pristine am-InGaZnO4 surface, surface In atom (bonded to 4 O, and to I of the adsorbate; 1.1 Å below the adsorbate-free surface's top heavy atom) beside intact adsorbed SiH2I2, coverage 0.86 per nm²
functional: PBEsol ΔSCF on r2SCAN+rVV10 geometries
remark: its lab check passed, but had no case like this; one small patch, and a learned potential made the glass; at best metastable, as a reacted form is lower
In 3d5/2 relative binding energy (substrate line set to zero): -0.30 eV